Simulation summary

Formula & System & Functional & Remark & Change in adsorption energy from the clean surface (positive if weaker) [eV] \\
\hline
O* on Rh(111) at an acac* precoverage of 1.9 nm⁻² & 1.57 nm² cell, acac: acetylacetonate & r2SCAN+rVV10//rev-vdW-DF2 & the same calculation in rev-vdW-DF2 missed its lab check on clean surfaces; the slab's lower magnetic state isn't used; the clean surface's cell may differ in width & 0.06 \\